DFT results

* tetragonal RuPrGe (space group P4/nmm): DFT (r2SCAN) average Bader volume of Pr 23.9 Å^3, average Bader volume of Ru 18.4 Å^3, average Bader volume of Ge 22.3 Å^3
* C28H36S2 (space group P-1): r²SCAN+rVV10 average Bader volume of C 9.4 Å^3, average Bader volume of H 6.9 Å^3, average Bader volume of S 24.0 Å^3
* hexagonal Cr6YP4 (space group P-6m2): DFT (r2SCAN) average Bader volume of Y 14.1 Å^3, average Bader volume of Cr 11.3 Å^3, average Bader volume of P 19.2 Å^3
* tetragonal AlZrSc (space group I4mm): DFT (r2SCAN) average Bader volume of Sc 13.6 Å^3, average Bader volume of Zr 23.9 Å^3, average Bader volume of Al 25.4 Å^3